| formula | symmetry | functional | formation energy [eV per atom] |
|---|---|---|---|
| Hf₃Cu₈ | Pnma | r2SCAN | -0.17 |
| Rb₂BaNp₂O₇ | I4/mmm | r²SCAN+U | -2.97 |
| C₈H₄N₁₆O₂ | P2₁/c | r²SCAN+rVV10 | 0.35 |
| K2ZnCr2O8·2H2O | C2/c | r2SCAN | -1.70 |
| RbBeAmF₆ | P2₁/m | r2SCAN | -3.67 |
| BaCuIn₃ | I4mm | r2SCAN | -0.42 |
| Cu₂FeSiS₄ | I4̄2m | r2SCAN | -0.58 |
| Sr₃Au₂Al₇ | R3̄m | r2SCAN | -0.44 |
| RbMnOsO₆ | P312 | r2SCAN | -1.54 |
| strontium cobalt vanadate | I4₁cd | r²SCAN+U | -2.31 |
| CaPbMn₂F₈ | Cmmm | r²SCAN+U | -3.12 |
| RbYTiS₄ | P2₁/m | r²SCAN+rVV10 | -1.86 |
| Sr₅Pb₃ | I4/mcm | r2SCAN | -0.71 |
| EuAmZrTiO₆ | F4̄3m | r²SCAN+U | -3.44 |
| Ca₂CoRu₃Ge₄ | P4̄m2 | r2SCAN | -0.50 |
| SrScRuO6 | P312 | r2SCAN | -2.14 |
| Ba₆AsP₂S | P2₁/c | r²SCAN+rVV10 | -1.36 |
| K₃Sc(IO₃)₆ | P1̄ | r2SCAN | -1.02 |
| Ca₂PdAu | P4/mmm | r2SCAN | -0.75 |
| Rb₃SnS₃ | C2/m | r²SCAN+rVV10 | -1.22 |
| Mg₂ZrCo₉ | R3̄m | r2SCAN | -0.04 |
| Cs2CuAuCl6 | I4/mmm | r²SCAN+rVV10 | -1.41 |
| CaMgAuGa | Amm2 | r2SCAN | -0.58 |
| Mn₂Co | C2/m | r2SCAN | -0.11 |
| BaOsTeO₆ | P312 | r2SCAN | -1.65 |
| Sc₂Tl | P6₃/mmc | r2SCAN | -0.37 |
| (NH4)2Se2 | Amm2 | r²SCAN+rVV10 | -0.30 |
| CaLa₂Ir | R3̄m | r2SCAN | -0.48 |
| La₄SnBi₂Te | I4̄m2 | r²SCAN+rVV10 | -1.36 |
| Sr₂PdPt₃Ge₄ | P4̄m2 | r2SCAN | -0.84 |
| lithium hexafluoroarsenate | R3̄ | r2SCAN | -2.59 |
| Mg₂CuAg₅ | Pbam | r2SCAN | -0.08 |